First-principles data

Formula, Space group, System, Functional, Result
Sc6Zn5In, Cmmm, on the lattice of Sc6Zn5Al, PBEsol, density of states N(E) averaged over approximately EF ± 0.4 eV 0.800 states/eV per atom
V2PdAuNi8, P-4m2, -, r2SCAN, density of states N(E) averaged over approximately EF ± 0.4 eV 0.959 states/eV per atom
Sc8Pt4Cu2ZnCd, P2/m, -0.8% biaxial strain in the (001) plane, PBEsol, density of states N(E) averaged over approximately EF ± 0.4 eV 0.659 states/eV per atom; strain energy 1.301 meV/atom; mean in-plane normal stress in the tension-positive convention -1.550 GPa
triclinic SrCaIrAuIn4, "P1, triclinic", -, HSE12, density of states N(E) averaged over approximately EF ± 0.4 eV 0.356 states/eV per atom
monoclinic NbHfPt2S8, "C2/m, monoclinic", -, OFR2, density of states N(E) averaged over approximately EF ± 0.4 eV 0.242 states/eV per atom
orthorhombic HfTi3N2, "Imma, orthorhombic", lattice parameters set to Ti3VN2 values, r2SCAN, density of states N(E) averaged over approximately EF ± 0.4 eV 0.415 states/eV per atom
TiAlN2, Pmmn, -, PBEsol, density of states N(E) averaged over approximately EF ± 0.4 eV 0.324 states/eV per atom; energy relative to the P3m1 ordering -150.9 meV/atom
trigonal TiNb3Co8, "P3m1, trigonal", -, PBEsol, density of states N(E) averaged over approximately EF ± 0.4 eV 1.444 states/eV per atom; spin polarisation near the Fermi level -6.61 %; maximum spin magnetic moment on a single atom 0.615 Bohr magnetons
orthorhombic CaAuIn, "Pnma, orthorhombic", -, PBEsol, density of states N(E) averaged over approximately EF ± 0.4 eV 0.452 states/eV per atom
orthorhombic Ir3RuO8, "Immm, orthorhombic", under uniaxial strain of +3% in the [100] direction, LAK, density of states N(E) averaged over approximately EF ± 0.4 eV 0.464 states/eV per atom
CuAl2O4, Fd-3m, +0.5% uniaxial strain along [001], PBEsol, density of states N(E) averaged over approximately EF ± 0.4 eV 0.484 states/eV per atom; spin polarisation near the Fermi level -69.49 %; maximum spin magnetic moment on a single atom 0.635 Bohr magnetons; strain energy 0.033 meV/atom; tension-positive uniaxial stress 0.412 GPa
orthorhombic Ti3Rh6SnPb2, "Immm, orthorhombic", lattice parameters set to Ti3Rh6SnGe2 values, r2SCAN+SOC, density of states N(E) averaged over approximately EF ± 0.4 eV 0.477 states/eV per atom